Calculations on Al2C3MgSi [No. 14] with HSEsol yield a ΔH_f of -0.12 eV per atom.

Calculations on C4Hf2Sc3Ti [No. 164] with DFT (LDA) yield a ΔH_f of -0.73 eV per atom.

Calculations on Cu2GeMgSe4 [No. 82] with r2SCAN+rVV10 yield a ΔH_f of -0.56 eV per atom.

Calculations on Mo2O4Zn [No. 15] with DFT-r2SCAN yield a ΔH_f of -1.70 eV per atom.

Calculations on Na2Se2Zn [No. 72] with r2SCAN+rVV10 yield a ΔH_f of -1.10 eV per atom.

With DFT-r2SCAN, we obtain for Ti3WC4 [Pm-3m] a ΔH_f of -0.78 eV per atom.

Calculations on Ca2Hf7O16 [No. 163] with DFT-r2SCAN yield a ΔH_f of -3.74 eV per atom.

With r2SCAN+rVV10, we obtain for CsF10LaY2 [No. 139] a ΔH_f of -4.34 eV per atom.

When FeO4V (P-1) is measured, the formation enthalpy is -277.72 kcal/mol (298 K). With r2SCAN+U, we obtain for FeO4V [No. 152] a ΔH_f of -2.02 eV per atom.

Calculations on Cd2Cu4Ga5Na [No. 127] with DFT-r2SCAN yield a ΔH_f of -0.04 eV per atom.

With DFT-r2SCAN, we obtain for KSr7Ir4Ta4O24 [P1] a ΔH_f of -2.61 eV per atom.

With DFT-HSE06, we obtain for MnO6Se2 [No. 14] a ΔH_f of -1.03 eV per atom.

Calculations on Bi6N8O32RhTh [No. 8] with r2SCAN+rVV10 yield a ΔH_f of -0.87 eV per atom.

With r2SCAN+U, we obtain for Zr18V2O41 [P-1] a ΔH_f of -3.61 eV per atom.

Calculations on C2TiZr2 [No. 164] with r2SCAN+rVV10 yield a ΔH_f of -0.80 eV per atom.

With vdW-DF-cx, we obtain for Ga2Se5 [No. 12] a ΔH_f of -0.38 eV per atom.

With HSE06+D3, we obtain for IrSe12W3Y [No. 146] a ΔH_f of -0.35 eV per atom.

With DFT-r2SCAN, we obtain for K4O3Zn [No. 2] a ΔH_f of -1.39 eV per atom.

Calculations on Ga2MgN4Si [No. 121] with DFT-r2SCAN yield a ΔH_f of -0.97 eV per atom.

With r2SCAN+rVV10, we obtain for As4NaO12Tl [No. 12] a ΔH_f of -1.42 eV per atom.

Calculations on Hg7N6Ti10 [No. 160] with DFT-PBEsol yield a ΔH_f of -1.14 eV per atom.

Calculations on LiMoO6V [No. 10] with DFT-r2SCAN yield a ΔH_f of -2.32 eV per atom.

Calculations on MgMoO3 [No. 2] with r2SCANh yield a ΔH_f of -2.38 eV per atom.

Calculations on Sb2TeSe2 [Pnma] with r2SCAN+rVV10 yield a ΔH_f of -0.22 eV per atom.